{"compound": "pristine Mo(110)", "system": "surface Mo atom (bonded to 10 Mo, and to F of the adsorbate; level with the adsorbate-free surface's top heavy atom; one of 5 alike) beside the adsorbed product of the step WF6 → WF5* + F*, adsorbed at a surface density of 0.89 × 10¹⁴ per cm²", "method": "r2SCAN on r2SCAN+rVV10 geometries", "remark": "the product may have lower forms", "ground-state q_Bader(Mo) [e]": 0.13, "QTAIM charge of Mo in the presence of the core hole, including the hole's charge [e]": -0.28, "range of initial-state Mo 3d5/2 core-level shifts among like atoms (max − min) [eV]": 0.23}